Simulation summary

With PET-OMat-S (machine-learned potential), we obtain for C3In5N (P63mc) a C44 of 48.38 GPa.
Measurements on CaZn5 (P6/mmm) find a = 5.371 Å (D2d). Calculations on the Ca-Zn compound CaZn5 (P6/mmm) with DFT-PBEsol yield a lattice constant a of 5.300 Å, a c-axis length of 4.149 Å, a ρ of 6.038 g/cc and a ⟨dNN⟩ of 2.658 Å.
In the lab, unstrained MoTe2 (C7, P63/mmc) shows a = 3.51, c = 14 Å. In the lab, unstrained MoTe2 (P63/mmc) shows a density of 7.7 g/cm³. With rev-vdW-DF2, we obtain for 2H-MoTe2 (P63/mmc) (+2% biaxial strain in the (0001) plane) a lattice constant a of 3.605 Å, a c-axis length of 13.92 Å, a ρ of 7.446 g/cc, a ⟨dNN⟩ of 2.745 Å, a shortest Mo nearest-neighbour distance of 2.745 Å and a distance from Mo to its farthest first-shell neighbor of 2.745 Å.
Calculations on ordered Ge0.5Sn0.5O (P21/m) with DFT-PBEsol yield a ρ of 5.932 g/cc, a ⟨dNN⟩ of 2.035 Å, a lattice constant a of 5.690 Å, a b-axis length of 3.947 Å, a c-axis length of 5.822 Å and a lattice parameter β (conventional cell) of 107.0 degrees.
Calculations on Sn2Ge3Te5 (C2/m) with DFT-PBE yield a formation energy of -0.15 eV atom⁻¹.
Calculations on orthorhombic PtSi (Pnma) (+1% biaxial strain in the (100) plane) with DFT-PBEsol yield a distance from Pt to its farthest first-shell neighbor of 2.935 Å and an out-of-plane strain ε⊥ for the (100) orientation of -0.941 %.
Calculations on ordered CdSe0.5Te0.5 (R3m) with PET-OMat-S (machine-learned potential) yield a Hill-averaged shear modulus GH of 13.94 GPa, a Young's modulus (Voigt–Reuss–Hill average) of 37.39 GPa, a C11 of 62.06 GPa, a C12 of 29.62 GPa, a C13 of 26.01 GPa and a C33 of 66.50 GPa.
Calculations on Mo2SiGe3 (Pm) (at 5 GPa) with DFT-PBEsol yield an average volume per atom of 14.7 Å^3/atom.
With DFT-PBE, we obtain for layered perovskite Li2O7SrTa2 (I4/mmm) (+1.2% biaxial strain in the (001) plane) a lowest optical phonon frequency at Γ (imaginary shown as negative) of 48.56 1/cm.
Calculations on hafnium iron boride (HfFeB) (P-62m) with MACE-MPA-0 (machine-learned potential) yield a lowest optical phonon frequency at Γ (imaginary shown as negative) of 108.2 1/cm.
With DFT-PBE, we obtain for Ca3SnS (Pm-3m) (on the lattice of Ca3GeS) a Hill-averaged shear modulus GH of 30.69 GPa, a Young's modulus (Voigt–Reuss–Hill average) of 74.82 GPa, a C11 of 111.5 GPa, a C12 of 10.83 GPa and a C44 of 21.78 GPa.
With DFT-PBE, we obtain for AsLiSe2 (P4/mmm) (remark: doubtful) a density of electronic states g(E) within roughly 0.2 eV on either side of the Fermi level of 0.191 states/eV per atom and a mean Fermi speed of 3.739 10⁵ m/s.